Q: What does r2SCAN ΔSCF on HSE06 geometries give for a Si atom (bonded to 4 Si at 2.34 to 2.37 Å; 3.8 Å from the defect's centre; 6.5 Å into the Si from the other interface) at a Si vacancy (charge 0; 8.6 Å into the Si from the interface) in a stack of SiO₂/Si(110) (remark: atoms' shifts narrowly missed their lab check; one small model of the interface; the frozen core made Si's shifts 12% too large in test molecules)?
A: The core-level Si 2p binding-energy shift (relative to the same atom without the defect) is -0.10 eV.

Q: What does PBEsol ΔSCF on HSE06 geometries give for a Si atom (bonded to 3 C at 1.87 to 1.93 Å and 1 Si at 2.51 Å; 1.9 Å from the defect's centre; 5.4 Å into the 4H-SiC from the interface) at a C vacancy (charge -2; 5.6 Å into the 4H-SiC from the interface) in a stack of SiO₂-covered 4H-SiC(1-100) (remark: atoms' shifts narrowly missed their lab check; one small model of the interface; the frozen core made Si's shifts 12% too large in test molecules)?
A: The core-level Si 2p binding-energy shift (relative to the same atom without the defect) is -1.71 eV, the initial-state part of the Si 2p shift (relative to the same atom without the defect) is -1.38 eV and the final-state (screening) part of the Si 2p shift (relative to the same atom without the defect) is -0.33 eV.